DFT results

Calculations on an ordered monolayer of the phosphonic acid C18H39O3P (R-PO(OH)2 → RPO3* + H2, R = octadecyl) on bare Rh(111) (4.6 molecules per nm², 2 per cell) with r2SCAN+rVV10 on rev-vdW-DF2 geometries (remark: this kind of calculation missed its lab check; such changes were mostly too negative) yield a work function change upon coating of -0.92 eV.